Calculated properties

Calculations on gaseous WCl5(thf) (name: pentachloro(tetrahydrofuran)tungsten) with ωB97M-V//ωB97X-D3(BJ) yield a W 5d weight in the hole orbital created by vertical ionization of 62 %, a Cl 3p weight in the hole orbital created by vertical ionization of 34 % and a r_rms of the orbital vacated on vertical ionisation of 1.8 Å.